First-principles data

GGA-PBE predicts that GeTi2O6 (space group C2) has a minimum optical phonon frequency ω_min at the Γ point (imaginary modes negative) of 75.43 cm^-1.

LAK predicts that SbVAs2Cl2 (space group P-6m2) has a magnetic moment per atom of 0.12 μ_B/atom.

LDA gives BiSbTe3 (space group P3m1) (+1.5% uniaxial strain along [11-20]) a calculated band-gap energy of 0.18 eV.

GGA-PBEsol gives RuCo3 (space group C2/m, #12) (at the lattice parameters of FeCo3) a N(E) within ~0.2 eV of E_F of 1.557 states/eV per atom, an average v_F of 2.570 10⁵ m/s, a degree of spin polarisation around E_F of -9.72 % and a maximum local spin moment of 1.089 μ_B.